Simulation summary

Crystal  Symmetry  Functional  Result
NaAuC2  P4/mmm  r2SCAN  density 5.60 g/cm³; energy above competing phases 367 meV/atom; cohesive energy 4.74 eV/atom
K2IrAs2  Amm2  PBE  density 4.97 g/cm³; energy above competing phases 122 meV/atom; cohesive energy 3.31 eV/atom; states at Fermi level 0.59 per eV per atom